First-principles data

Compound  Space group  Case  Functional  Remark  Result
RhAl6Ge2  P-62m  (10-10) surface, 11.6 Å film  MS-B86bl  doubtful: it includes the strain energy of another functional's geometry  E_surf 0.83 J/m2
In4AlAs2Sb3  Imm2  (100) surface, 4.4 Å film  EV93  -  IP 4.44 eV
paramontroseite vanadium(IV) oxide  -  substitutional Mn impurity at the vanadium site, doped with 25% manganese  rSCAN  -  D(E) averaged from about 0.4 eV below to about 0.4 eV above E_F 0.319 states/eV per atom; near-E_F spin polarization 97.66 %; total magnetization of the cell 6 μ_B; maximum local spin moment 3.015 μ_B
Cs4Mg2Cd2Sb3As  Fmm2  -  DFT (LDA)  -  V/N 32.4 Å3/atom